amorphous InGaZnO4 of low density (5.53 g/cm³), O atom (of a hydroxyl; neighbours Ga at 1.95 Å (which has 4 O), Zn at 2.19 Å (4 O), In at 2.39 Å (6 O); H at 0.972 Å; 0.97 Å from the defect) at interstitial H (charge -1; as a hydroxyl; nearest metals In at 2.5 Å, Ga at 2.5 Å, Ga at 2.6 Å, Zn at 2.6 Å and In at 3.1 Å) by LAK on r2SCAN geometries (remark: such values missed their lab check; a learned potential made the glass; metals trap two of the electrons, and in HSE06 such forms are almost never as stable as charge +1; includes a lasting rearrangement of the glass) => ¹⁷O quadrupole coupling C_Q (eQV_zz/h) -6.29 MHz, EFG tensor asymmetry 0.32